First-principles data

BaSrBi (Imm2, orthorhombic) by DFT (PBEsol) => formation energy -0.80 eV/atom